The 237Np Mössbauer effect in orthorhombic NpTiS<sub>3</sub> (space group Pnma) was studied in r²SCAN, where its Np Mössbauer shift δ (w.r.t. NpAl<sub>2</sub>) equals 27 mm/s.
tetragonal Ti<sub>2</sub>CoZn<sub>2</sub> (space group I4/mmm) was studied in r²SCAN, where its wavelength of the dip in reflectivity equals 450 nm and its reflectance R(λ<sub>dip</sub>) equals 51 %.
Within r²SCAN, cubic Tb<sub>2</sub>MnGa<sub>6</sub> (space group Fm-3m) (remark: 4f levels left out) is found to have a computed E<sub>gap</sub> of 0.00 eV.
Within r²SCAN, Sc4Rh2CuAg (space group R-3m) is found to have a lightness (L*) of 70, an a* (CIELAB colour) of 4, a CIELAB b* of 11 and a metric chroma C*<sub>ab</sub> of 12.